Q: What does DFT (PBE) give for Au2CuSn3 (P-3m1)?
A: The D(E) averaged from about 0.4 eV below to about 0.4 eV above E_F is 0.323 states/eV per atom.

Q: What does EAM (force field) give for MoW6 (R-3, no. 148)?
A: The shear modulus (VRH average) is 154.2 GPa, the Hill Young's modulus E_H is 395.6 GPa, the elastic stiffness coefficient c11 is 507.8 GPa, the elastic stiffness coefficient c12 is 200.2 GPa, the elastic stiffness coefficient c13 is 199.8 GPa and the elastic stiffness coefficient c33 is 510.0 GPa.